Calculated properties

tetragonal SnCuO$_{2}$ (P4mm) / PBE+D3(BJ) / mean atomic volume: 15 Å^3/atom
Bi$_{2}$SeTe$_{2}$, two-dimensional (2D) nanosheet / HSEsol / electron affinity χ: 4.5 eV
tetragonal CrTiN$_{2}$ (P4/mmm) / DFT-LDA (remark: doubtful: it includes the strain energy of another functional's geometry) / formation energy from the elements: -1.4 eV/atom
rhombohedral scandium aluminate (ScAlO$_{3}$) (R$\bar{3}$c) / PBEsol0 / computed direct band gap: 6.529 eV